Relaxed structures from a DFT study of the gas-phase protolysis Zr(NH2)F3 + NH3 → Zr(NH2)2F2 + HF

They can include metastable forms and fragments. Learned potentials proposed many of the starting structures.

The reactants' complex (3 F, 5 H, 2 N and 1 Zr atoms, singlet), relaxed in ωB97X-D3(BJ):
11
pbc="F F F"
Zr 0.429 -0.32 -0.956
F 1.352 -1.814 -0.139
F 1.491 1.292 -1.121
F 0.208 -0.886 -2.78
N -1.565 -0.102 -0.552
H -2.046 0.176 0.29
H -2.254 -0.29 -1.271
N 0.56 0.406 1.372
H 0.102 -0.234 2.013
H 1.543 0.436 1.626
H 0.181 1.336 1.519
